Computed values

Hf on Al's site next to a vacancy of O in alpha-Al2O3 in R-3c (charge -2, spin 1/2, about C1 symmetry, nucleus: Al with 3 O at 1.92 to 2.08 Å, 2.63 Å from the atom with the most spin) was studied in r2SCAN on HSE06 geometries (remark: the isotropic part lacks core polarization), where its ²⁷Al isotropic hyperfine coupling constant equals 274 MHz and its ²⁷Al anisotropic hyperfine constant b (A∥ = a + 2b) equals 17.6 MHz.
Within DD-PBE0 on HSE06 geometries, the (C(N) + Ti(Al)) complex in wurtzite aluminum nitride (charge -1, spin 1/2, about Cs symmetry, nucleus: Al with 4 N at 1.87 to 1.90 Å, 3.03 Å from the atom with the most spin, mean of 2 alike) (remark: the isotropic part lacks core polarization) is found to have a ²⁷Al isotropic hyperfine coupling constant of 16.6 MHz and a ²⁷Al anisotropic hyperfine constant b (A∥ = a + 2b) of 0.83 MHz.